Crystal, Space group, Case, Theory, Remark, Result
Na4HClBr2, #10, -, HSE06 hybrid DFT, -, density 2.587 g/cm³; mean distance to the nearest neighbour 2.774 Å; lattice constant a 6.970 Å; lattice constant b 4.038 Å; lattice constant c 6.964 Å; β of the conventional cell 109.3 °
AlSiTe3, #12, same cell size and shape as InSiTe3, HSE06 hybrid DFT, -, calculated smallest direct gap 1.819 eV
ZrMoSe3Te, #156, "biaxially strained by +1% in the (0001) plane, cell otherwise fixed", r2SCAN+rVV10, without LO-TO splitting, top optical phonon 322 cm-1
ZnSeF, C2, +1.6% biaxial strain in the (001) plane, GGA-PBEsol, -, volume 21.4 Å³/atom